Simulation summary

Task: estimate the r2SCAN result for Bi<sub>4</sub>CaK<sub>2</sub>Rb<sub>2</sub>Sr<sub>3</sub> [Fmm2].
Answer: E<sub>f</sub> -0.86 eV/atom

Task: estimate the MS1 result for Cd<sub>3</sub>Hg<sub>3</sub>S<sub>4</sub>Se<sub>2</sub> [Cm].
Answer: electron effective mass 0.05 m_e